## Mg$_2$H$_2$O$_3$ (P$\bar{3}$m1, trigonal), two-dimensional crystal, number of layers: 1
optB88-vdW results
electron affinity (EA): 0.80 eV

## BP (boron monophosphide) (P$\bar{6}$m2, hexagonal), two-dimensional crystal, number of layers: 1
optB86b-vdW results
electron affinity (EA): 4.30 eV

## BiSbTe3, Si substituting for Bi in a sheet, 12.5% Si
hybrid DFT (HSE06) results
electron affinity (EA): 4.97 eV

## Sn$_4$PbS$_3$Te$_2$ (R3m, rhombohedral), (11$\bar{2}$0) face, d$_{slab}$ = 8.6 Å
PW91 results
electron affinity (EA): 3.52 eV

## SiC (carborundum) (P6$_3$/mmc, hexagonal), (10$\bar{1}$0) face, d$_{slab}$ = 5.0 Å
DFT-PBE results
electron affinity (EA): 5.67 eV
experiment: SiC (6H, P63mc): electron affinity 3.7 eV (300 K)

## aragonite-type strontium carbonate, (001) face, d$_{slab}$ = 16.8 Å
HSE06@PBE results
electron affinity (EA): 0.64 eV

## AlN (aluminium nitride), (10$\bar{1}$0) face, d$_{slab}$ = 16.2 Å
PBEsol+D3 results
electron affinity (EA): 2.88 eV
experiment: AlN (wurtzite, P63mc): electron affinity 1.9 eV (298 K)

## Ga$_2$Al$_3$P$_2$As$_3$ (Cm, monoclinic), (010) face, d$_{slab}$ = 7.9 Å
HSE06@PBE results
electron affinity (EA): 3.92 eV